ordered Hg<sub>0.125</sub>Cd<sub>0.875</sub>Te [F-43m], (100) slab, top layer a half-occupied layer of Cd, then 4 Te, from the bulk band edges; r2SCAN+rVV10; VBM depth below vacuum: 5.25 eV
AsBO<sub>3</sub>Sr<sub>3</sub> [P6<sub>3</sub>/mmc], (10-13) slab, top layer a half-occupied layer of As, then SrO<sub>3</sub>, from the bulk band edges; HSE06 hybrid DFT; VBM depth below vacuum: 4.29 eV
CsUVO6 [P21/c], (021) surface, ending in O (out of CsUV2O9) over CsUV2O8 (out of CsUV2O9) and O, from the bulk band edges; r2SCAN meta-GGA; VBM depth below vacuum: 6.77 eV
wurtzite GaAs [P63mc], (21-30) surface, ending in GaAs over GaAs, from the bulk band edges; HSE06 hybrid DFT; VBM depth below vacuum: 5.15 eV; vs lab value: GaAs (F-43m): ionisation energy 5.4 eV (clean surface prepared in UHV, approximate)
PKU-5 (Al4B6O15), (11-20) surface, ending in O over Al, from the bulk band edges; r2SCAN meta-GGA; VBM depth below vacuum: 8.22 eV
La2O2(CN2) [P-3m1], (10-10) surface, ending in half a plane of CN2 over LaO, from the bulk band edges; r2SCAN meta-GGA; VBM depth below vacuum: 5.71 eV
Cs<sub>2</sub>P<sub>3</sub> [Fmmm], (111) slab, top layer Cs, then P, Cs and P, from the bulk band edges; HSE06 hybrid DFT; VBM depth below vacuum: 2.69 eV
C<sub>18</sub>H<sub>32</sub>MnN<sub>2</sub>O<sub>8</sub>P<sub>2</sub> [P-1], (010) slab, top layer H, then H, CH (out of CH<sub>2</sub>O), 2 H (out of C<sub>2</sub>H<sub>3</sub>), H, C<sub>2</sub>H (out of C<sub>2</sub>H<sub>3</sub>), CO, HO (out of CH<sub>2</sub>O), H, P and 2 H, from the bulk band edges; HSE06 hybrid DFT; VBM depth below vacuum: 5.16 eV
MgMo2O7 [P21/c], (11-2) surface, ending in O (out of 3 O) over O (out of MoO2), half a plane of O, O, MoO (out of MoO2), MoO, 2 O (out of 3 O) and MgO, from the bulk band edges; r2SCAN meta-GGA; VBM depth below vacuum: 9.23 eV
B<sub>6</sub>Ba<sub>2</sub>CdO<sub>12</sub> [R-3], (10-11) slab, top layer O, then O, from the bulk band edges; HSE06 hybrid DFT; VBM depth below vacuum: 7.86 eV
ordered ZnTe<sub>0.125</sub>Se<sub>0.875</sub> [F-43m], (100) slab, top layer a half-occupied layer of Zn, then 4 Se, from the bulk band edges; HSE06 hybrid DFT; VBM depth below vacuum: 5.78 eV
AgLaO<sub>2</sub> [P6<sub>3</sub>/mmc], (10-11) slab, top layer a half-occupied layer of La, then O, from the bulk band edges; r2SCAN meta-GGA; VBM depth below vacuum: 4.14 eV